Computed values

Q: What does PET-OMat-S (machine-learned potential) give for a neutral S-on-Se antisite in Pb4S3Se (space group Pmmm) (32-atom cell, from the pure elements) (remark: doubtful: it includes the strain energy of another functional's geometry)?
A: The defect formation enthalpy ΔH$_{f}$ is -0.08 eV.

Task: estimate the vdW-DF2 result for a neutral missing Cu atom (v$_{\mathrm{Cu}}$) (site 1 of 3) in MgCu$_{9}$In$_{2}$ (space group C2/m) (36-site supercell, all Δμ = 0 relative to the elemental phases) (remark: doubtful: it includes the strain energy of another functional's geometry).
Answer: defect formation enthalpy ΔH$_{f}$ -0.25 eV